1. Sn₆GeO₈ in P6₃mc, neutral V(O) center (site 4 of 4), 30-atom supercell, elemental reference states: DFT-LDA (remark: doubtful: it includes the strain energy of another functional's geometry) formation energy 3.81 eV
2. WMo3S6Se2 in Imm2, neutral S-on-Se antisite, 24-atom cell, from the pure elements: rVV10 formation energy -0.65 eV
3. PdBa₄SeI₂ in P2/m, neutral Se(I) center (site 1 of 2), 32-atom supercell, elemental reference states: HSE06 hybrid DFT (remark: doubtful: it includes the strain energy of another functional's geometry) formation energy -1.11 eV
4. ScHf2Co4Si4 in C2/m, neutral Hf-on-Co antisite, 33-atom cell, from the pure elements: HSE06 hybrid DFT (remark: doubtful: it includes the strain energy of another functional's geometry) formation energy 1.24 eV
5. La-Rh-Al compound LaRhAl₁₁ in P1̄, neutral V(Al) center (next to 10 Al), 26-atom supercell, elemental reference states: r2SCAN meta-GGA formation energy 0.24 eV
6. Ta-Nb-Mo-Co compound TaNb₂MoCo₁₂ in I4mm, neutral Mo(Co) center (site 3 of 4), 32-atom supercell, elemental reference states: r2SCAN meta-GGA formation energy 1.06 eV
7. Zr2Ta2WC5 in C2/m, neutral H interstitial, 30-atom cell, from the pure elements: r²SCAN-L (remark: doubtful: it includes the strain energy of another functional's geometry) formation energy 1.82 eV
8. PtSbAs in P2₁3, neutral Sb(As) center, 48-atom supercell, elemental reference states: optB88-vdW (remark: doubtful: it includes the strain energy of another functional's geometry) formation energy 0.65 eV
9. Ba-Ca-Mg compound Ba₄Ca₃Mg in P4/mmm, neutral V(Ca) center (12-fold site), 32-atom supercell, elemental reference states: DFT (PBEsol) formation energy 0.82 eV
10. CaCO3-IIIb in P-1, neutral O vacancy (site 4 of 6), 40-atom cell, from the pure elements: r²SCAN+D3(BJ)-ATM (remark: doubtful: it includes the strain energy of another functional's geometry) formation energy 5.00 eV
11. KHg2AlS4 in I222, neutral Hg-on-Al antisite, 32-atom cell, from the pure elements: r2SCAN meta-GGA formation energy 4.45 eV
12. calcium zirconium nitride CaZr₃N₄ in P6₃/mmc, neutral V(Zr) center (site 2 of 2), 48-atom supercell, elemental reference states: r2SCAN meta-GGA formation energy 4.46 eV
13. NbFrOBr₄ in C2, neutral V(Fr) center, 35-atom supercell, elemental reference states: optPBE-vdW (remark: doubtful: it includes the strain energy of another functional's geometry) formation energy 4.53 eV
14. barium strontium indium arsenide Ba₂SrIn₂As₄ in P1̄, neutral V(Ba) center, 36-atom supercell, elemental reference states: rev-vdW-DF2 (remark: doubtful: it includes the strain energy of another functional's geometry) formation energy 3.75 eV
15. coldwellite (Ag₂Pd₃S), neutral Pd(S) center, 24-atom supercell, elemental reference states: MS-PBEl (remark: doubtful: it includes the strain energy of another functional's geometry) formation energy 2.06 eV
16. scandium hafnium sulfide Sc₂HfS₄ in Cmmm, neutral V(S) center (4-fold site), 28-atom supercell, elemental reference states: r2SCAN meta-GGA formation energy 4.42 eV